Calculated properties

We ran r²SCAN+rVV10 on the etch step (*O)3Si(OCH3) + HF(g) + H2O(g) → (*O)2SiF(OCH3) + *OH + H2O(g) (HF breaking the Si-O back bond, with H2O as the proton's relay) on OCH3-terminated α-cristobalite SiO2(101) at 4.9 OCH3 nm⁻² (1.63 nm² slab model) and found that its Si-F distance at the transition state (a bond that the reaction forms) is 1.85 Å, its O···H distance in the TS, shorter of the two bonds that form is 1.06 Å, its O···H distance in the TS, longer of the two bonds that form is 1.40 Å, its scissile F–H bond length in the transition structure is 1.43 Å, its scissile O–H bond length in the transition structure is 1.08 Å and its scissile Si–O bond length in the transition structure is 1.73 Å.